Computed values

formula & symmetry & case & method & remark & ΔE$_{sub}$ [eV] \\
\hline
sulphur & P3$_2$21, no. 154 & Se$_\text{S}$, 1-in-27 replacement & PBEsol & doubtful: it includes the strain energy of another functional's geometry & 0.2 \\